Simulation summary

crystal  space group  functional  remark  magnetic moment per atom [Bohr magnetons per atom]
2H-tungsten ditelluride  P6₃/mmc  r2SCAN+rVV10  -  0.00
Ac₂MgAgSbAs₂  R3m  r2SCAN+rVV10  -  0.00
TaCoRu2  P4/mmm  r2SCAN meta-GGA  -  0.77
Co3Ag3Sb4  C2/m  r2SCAN+rVV10  -  0.00
CuSbSe2  Cmc21  r2SCAN meta-GGA  -  0.00
Pb₄Ni₄O₁₃  F4̄3m  r2SCAN meta-GGA  -  0.16
Y₂Mn₂CoGa  C2/m  r2SCAN meta-GGA  -  1.19
V₂AlAs₃  P6₃/mcm  r2SCAN+rVV10  -  0.00
MgWO₃  P1̄  r2SCAN meta-GGA  -  0.00
BaCa₃TiAs₄  P4̄3n  r2SCAN meta-GGA  -  0.00
MgGeO₂(OH)₂  Cm  HSE06+D3  -  0.00
Ti3FeCo4B2  P4/mbm  r2SCAN meta-GGA  the magnetic order is undecided  0.14
CoNb8Si2Te8  Pccm  r2SCAN+rVV10  -  0.00
PdGaS₃  P4₂/m  r2SCAN+rVV10  -  0.00
Nb₂Ni₃P₄  P3̄m1  r2SCAN meta-GGA  -  0.00
MgFeAg2  Pmma  r2SCAN meta-GGA  the magnetic order is undecided  0.70